Simulation summary

crystal  system  method  remark  result
Al(CH3CH(CH2)CH3)(N(CH3)2) adsorbed on Al-terminated Al3Ta(110)  -  rev-vdW-DF2  -  d$_{min}$(Al–Ta), adsorbate Al to surface Ta 2.72 Å; shortest Al-Al bond length at the adsorbate/surface interface 2.80 Å; d$_{min}$(N–Al), adsorbate N to surface Al 2.01 Å; Al-C bond length of the adsorbed species 1.99 Å; longest C-C bond length in the adsorbate 1.54 Å; Al-N bond length of the adsorbed species 1.99 Å
AlMe3 adsorbed on bare θ-TaN(0001), ending in Ta  coverage 1.12 per nm², intact  rev-vdW-DF2  the surface is metastable, as it has a lower form; at best metastable, as a reacted form is lower in r2SCAN+rVV10  d$_{min}$(Al_ads-Ta_surf) 2.77 Å